| compound | space group | system | method | remark | electron affinity [eV] |
|---|---|---|---|---|---|
| Ge5Si | #4 | (001)-oriented surface, 11.8 Å film, hydrogen-capped | r2SCAN meta-GGA | - | 3.67 |
| ZrPd2O6 | #162 | (11-20)-oriented surface, 10.2 Å film | HISS | - | 5.84 |
| ZrTeS4 | - | substitutional selenium on the sulfur site (next to 2 Te and 1 Zr) in a sheet, 1 in 48 | DFT-LDA | doubtful: the cells may differ in a second way, such as a distortion that only some of them made, so their differences needn't come from the stated change | 5.08 |
| SnZnTe2 | P63mc | sheet, 3 layers | optB86b-vdW | doubtful | 5.68 |
| PdSnSe4 | #12 | 2D slab, 2 layers | HSE06+D3 | - | 4.92 |
| ordered Zr0.75Ti0.25O2 | #65 | (010)-oriented surface, 10.2 Å film | r2SCAN meta-GGA | - | 5.01 |
| ordered PbS0.2Se0.8 | #87 | (110)-oriented surface, 13.6 Å film | HSE06 hybrid DFT | - | 3.49 |
| BaSrMg2Bi4 | I4mm | (100) surface, 4.6 Å film | DFT (PBEsol) | - | 3.79 |